Computed values

Formula & Symmetry & Functional & Remark & Result \\
\hline
HgGeO3 & R-3c & M08-HX & - & 50th-percentile optical transition energy 14.38 eV \\
LaYSc2O8 & Cm & DFT (PBEsol) & - & 50th-percentile optical transition energy 7.790 eV; excess enthalpy over a mechanical mixture of Cm YScO$_4$ and Cm LaScO$_4$ 12.37 meV/atom \\
tetragonal TaNbO$_5$ & P4/nmm & hybrid DFT (HSE06) & - & 50th-percentile optical transition energy 8.857 eV \\
orthorhombic MgAlGaGeN$_4$ & Ima2 & LC-ωPBE & - & 50th-percentile optical transition energy 15.14 eV \\
monoclinic Ba$_4$SnTe$_3$S$_{12}$ & Pm & HSEsol & doubtful: the result may have an error that comes from the set-up or the analysis & 50th-percentile optical transition energy 4.525 eV \\
tetragonal Na$_6$S$_2$O$_9$ & I4/mmm & DFT (r2SCAN) & - & 50th-percentile optical transition energy 12.62 eV \\
orthorhombic NbO$_2$I & Pnma & TASK & - & 50th-percentile optical transition energy 5.932 eV \\
cubic ScGa$_3$N$_4$ & P$\bar{4}$3m & hybrid DFT (HSE06) & - & 50th-percentile optical transition energy 8.033 eV; excess enthalpy over a mechanical mixture of F$\bar{4}$3m ScN and F$\bar{4}$3m GaN 64.63 meV/atom \\
monoclinic Sb$_4$SeTe$_5$ & P2/m & r2SCAN+D4 & - & 50th-percentile optical transition energy 1.831 eV \\
orthorhombic SrYCuSeTe$_2$ & Cmcm & hybrid DFT (HSE06) & - & 50th-percentile optical transition energy 5.115 eV \\
cubic Rb$_2$CdZnF$_6$ & Fm$\bar{3}$m & DFT (r2SCAN) & - & 50th-percentile optical transition energy 15.26 eV \\
PtS2 & P63mc & r2SCAN+D3(BJ) & - & 50th-percentile optical transition energy 3.077 eV \\